Simulation summary

## 4H-SiC, Pt substitutional on Si (Pt_Si), h configuration on the Si sublattice, M(q = +1) = 1 μ_B, M(q = 0) = 2 μ_B
DD-r2SCAN results
remark: the spin is unsure; such values missed their lab check
emission linewidth at 0 K for electron capture by the +1 charge state: 0.34 eV
FWHM at 0 K of the luminescence from hole capture by a centre of charge 0: 0.34 eV

## gas-phase dissociative electron attachment e⁻ + Ru(allyl)Cl(CO)3 → Ru(allyl)(CO)3 + Cl⁻
ωB97M-V//ωB97X-D3(BJ) results
remark: not checked against measurements
0 K thermochemical limit for the reaction: -0.05 eV

## gas-phase reaction CH3C(CH2)NC(CH3)NCCH2 → CH3C(CH2)NCCH2 + CH2CNH
transition-state theory on ωB97M-V//PBE0-D3(BJ) with Lindemann falloff results
remark: this method missed its lab check on main-group rates
log10 of the rate constant in s⁻¹ at 300 °C in 100 Pa of N2: -7.5

## amorphous mixed oxide of indium, gallium and zinc in the atomic proportions 4:1:1, O atom (bonded to 2 In and 1 Ga; 3.20 Å from the defect) at an O vacancy holding one H (charge -1; as H on metal; the missing O was bonded to 2 In and 1 Ga; nearest metals In at 1.7 Å, In at 1.8 Å, In at 2.1 Å, In at 3.0 Å and In at 3.6 Å)
HSE06 on r2SCAN geometries results
remark: such values missed their lab check; a learned potential made the glass; it may ionize in a larger cell; metals trap two of the electrons, and in HSE06 such forms are almost never as stable as charge +1
NQCC C_Q for ¹⁷O: 4.80 MHz

## gas-phase dissociation MoCl3(PMe3)2⁺ → MoCl3(PMe3) + PMe3⁺
ωB97M-V//ωB97X-D3(BJ) results
remark: not checked against measurements; a ground state's spin is unsure
dissociation energy at 0 K: 3.18 eV

## the gas-phase dissociative ionization e⁻ + GeH3(CF3) → GeH2(CF3) + H⁺ + 2 e⁻
r2SCAN-D4//ωB97X-D3(BJ) results
remark: not checked against measurements
0 K thermochemical limit for the reaction: 17.11 eV

## otherwise H-covered Si(001)-2×1, reaction Si2H6(g) → Si2H5* + H* (dissociative adsorption; Si2H5 goes to the Ge atom and H to the Si atom) at the two atoms of one dimer (bare Si and bare Ge), 2.36 nm² cell
transition-state theory on HSE06-D3(BJ)//r2SCAN+rVV10 results
remark: r2SCAN+rVV10 missed its lab check on barriers
log10(k/s⁻¹) from the adsorbed state at 800 °C: 11.1
log10(k/s⁻¹) from the adsorbed state at 1000 °C: 11.3

## wurtzite AlN in P63mc, interstitial O, charge -1, spin 1/2, about Cs symmetry, nucleus: Al with 4 N at 1.77 to 1.91 Å, 1.77 Å from the atom with the most spin
DFT-HSE06 results
remark: this charge is never the stable one; the isotropic part lacks core polarization
²⁷Al isotropic hyperfine coupling constant: -28.4 MHz
axial part b of the aluminum-27 hyperfine interaction (A∥ = A_iso + 2b): 2.11 MHz

## alpha-quartz SiO2 in P3221, N on O's site, charge +1, spin 1, about C1 symmetry, nucleus: O with 2 Si at 1.58 to 1.63 Å, 2.67 Å from the atom with the most spin
DFT-HSE06 results
remark: HSE06, which gave the structure, may spread the hole too far
¹⁷O principal hyperfine coupling constant (smallest in magnitude): 2.11 MHz
oxygen-17 hyperfine interaction tensor eigenvalue with the middle absolute value: 3.53 MHz
oxygen-17 hyperfine interaction tensor eigenvalue farthest from zero: -7.65 MHz
core-polarization contribution to the ¹⁷O isotropic hyperfine coupling constant: 3.22 MHz

## rutile TiO2 with 2 Ti replaced by Al and 1 oxygen vacancy in a supercell of 16 formula units, lowest arrangement found, (101) film strained 50% of the way to the lattice of IrO2, space group Cm, the ideal rutile cell's axes
PBEsol on r2SCAN+rVV10 geometries results
remark: not checked against measurements; the rutile cell can't hold a distortion that may lower it; functionals give different space groups; for one orientation of the dopants
mean Born dynamical charge of oxygen in the a direction: -2.77 e
average O Born charge Z* parallel to b: -2.72 e
average c-axis Born charge of oxygen: -3.44 e

## wurtzite GaN, Ga-site vacancy next to a B substitutional on Ga (V_Ga–B_Ga), net spin moment: 1 μB for charge +2, 0 μB for charge +1, metastable defect configuration for charge +1
HISS results
remark: the same atoms are lower as another defect; the spin is unsure; may be a broken-symmetry spin state; from an extrapolated curve; such barriers missed their lab check, and real ones can be far lower
electron capture barrier E_b (classical, CCD, initial charge state q = +2): 1.92 eV

## HF2⁻-mediated Si–N bond breaking in the SiF3-N(SiH3)2 cluster model of silicon nitride in water, 3 additional explicit waters, etchant concentration 1 mol/L, associative mechanism, alternative to the lowest-energy path located
LC-ωPBE-D3(BJ)/SMD//B3LYP-D4 results
remark: this method missed its lab check; rough, as a constrained structure stands in for a saddle; ωB97M-V's Si-N barriers are far below those from measured etch rates
maximum Gibbs energy rise from the reactants or any minimum to a later transition state at 25 °C: 36.9 kJ mol⁻¹